Computed values

[HISS+SOC] SrAuBi [R3m] (remark: doubtful: it includes the strain energy of another functional's geometry): energy relative to the P-6m2 phase = 8.37 meV/atom